DFT results

| crystal | case | functional | remark | result |
|---|---|---|---|---|
| ZnO (P63mc) with Ta on 1.39% of the Zn sites (5.9×10²⁰ cm⁻³) | periodic array of neutral dopants, at the undoped r2SCAN lattice, site symmetry 3m, no spin-orbit coupling | LAK on r2SCAN geometries | not checked against measurements; another form is close in energy, and other methods may prefer it; the conduction band edge is ill-defined | doping-induced shift of the lowest level of the split conduction band edge -0.469 eV; spectral weight of the lowest CBM-derived level 47 %; ΔE_C on doping, 2nd-lowest sublevel of the split edge 0.490 eV; spectral weight (split conduction band edge, 2nd-lowest level) 49 % |
| InP (F-43m) with Cl on 3.12% of the P sites (6.1×10²⁰ cm⁻³) | periodic array of neutral dopants, at the undoped r2SCAN+rVV10 lattice, site symmetry m, no spin-orbit coupling | LAK on r2SCAN geometries | not checked against measurements; the host is distorted throughout the cell | doping-induced shift of the lowest level of the split conduction band edge -1.388 eV; spectral weight of the lowest CBM-derived level 8 %; ΔE_C on doping, 2nd-lowest sublevel of the split edge 0.061 eV; spectral weight (split conduction band edge, 2nd-lowest level) 78 % |
| SrTiO3 in the cubic Pm-3m structure with 6.25% of the Ti atoms replaced by Ce (1.0×10²¹ cm⁻³) | neutral dopants in a periodic supercell, undoped r2SCAN lattice parameters, without SOC | TASK on r2SCAN geometries | not checked against measurements; forms that distort the whole host were lower | doping-induced shift of the lowest level of the split conduction band edge 0.067 eV; spectral weight of the lowest CBM-derived level 74 %; ΔE_C on doping, 2nd-lowest sublevel of the split edge 0.354 eV; spectral weight (split conduction band edge, 2nd-lowest level) 22 % |
| InGaZnO4 (R3m) with Sb on 25% of the Zn sites (3.1×10²¹ cm⁻³) | crystal with Ga and Zn in separate layers, periodic array of neutral dopants, at the undoped r2SCAN lattice, site symmetry 1, no spin-orbit coupling | TASK on r2SCAN geometries | not checked against measurements; the host is distorted throughout the cell; another form is close in energy, and other methods may prefer it; its carriers are neither clearly free nor bound; the conduction band edge is ill-defined | doping-induced shift of the lowest level of the split conduction band edge -2.226 eV; spectral weight of the lowest CBM-derived level 25 %; ΔE_C on doping, 2nd-lowest sublevel of the split edge 0.542 eV; spectral weight (split conduction band edge, 2nd-lowest level) 66 % |
| 2H-phase MoS2 (P63/mmc) with 4.17% Fe-for-Mo substitution (dopant concentration 7.7×10²⁰ cm⁻³) | bulk layered crystal, periodic neutral dopants, undoped r2SCAN+rVV10 lattice, site symmetry mm2, no SOC | r2SCAN on r2SCAN+rVV10 geometries | not checked against measurements; another form is close in energy, and other methods may prefer it | doping-induced shift of the lowest level of the split conduction band edge (minority spin) -0.189 eV; minority-spin spectral weight of the lowest CBM sublevel 23 %; minority-spin CB edge shift (doped − undoped), second-lowest split level 0.025 eV; minority-spin spectral weight of the second-lowest level of the split conduction band edge 58 %; doping-induced energy shift of the 3rd-lowest sublevel of the split conduction band edge, minority spin 0.258 eV; minority-spin weight of the third-lowest level split from the CBM 14 % |
| bulk BP (F-43m) in which 1.56% of the phosphorus sites are occupied by oxygen (impurity density 6.7×10²⁰ cm⁻³) | ordered doping, neutral 3m-symmetry centers, lattice parameters constrained to undoped r2SCAN values, excluding spin-orbit coupling | TASK on r2SCAN geometries | not checked against measurements | doping-induced shift of the lowest level of the split conduction band edge (minority spin) -0.043 eV; minority-spin spectral weight of the lowest CBM sublevel 70 %; minority-spin CB edge shift (doped − undoped), second-lowest split level 0.137 eV; minority-spin spectral weight of the second-lowest level of the split conduction band edge 22 % |
| AlN:Se (P63mc, [Se] = 1.3×10²¹ cm⁻³, 2.78% of N sites) | supercell with periodic neutral dopants, lattice constants from r2SCAN for the undoped host, m site, no spin-orbit | r2SCAN | not checked against measurements; the conduction band edge is ill-defined | dopant-induced energy shift of the lowest level arising from conduction-band-edge splitting in the majority-spin channel -1.207 eV; spectral weight of the lowest majority-spin level of the split conduction band minimum 17 %; ΔE on doping (2nd-lowest sublevel of the split CB edge, majority spin) 0.079 eV; spectral weight of the second-lowest level into which the conduction band edge splits, majority spin 72 % |
| 2H-phase MoSe2 (P63/mmc) with 6.25% substitution of O for Se (dopant density 2.0×10²¹ cm⁻³) | neutral dopants periodically arranged in the layered bulk, cell fixed to the undoped r2SCAN+rVV10 one, spin-orbit interaction omitted | HSE06 on r2SCAN+rVV10 geometries | not checked against measurements | doping-induced shift of the lowest level of the split conduction band edge 0.070 eV; spectral weight of the lowest CBM-derived level 58 %; ΔE_C on doping, 2nd-lowest sublevel of the split edge 0.144 eV; spectral weight (split conduction band edge, 2nd-lowest level) 12 %; energy shift upon doping of the third-lowest level of the split conduction band minimum 0.288 eV; spectral weight of the third-lowest component of the split conduction band edge 18 % |